DFT results

Calculations on the (100) facet of Cu$_{2}$BaAs$_{2}$ (space group I4/mmm, No. 139) (10.5-Å-thick slab) with rev-vdW-DF2 yield a density of states within about 0.2 eV of the Fermi energy of 0.510 states/eV per atom.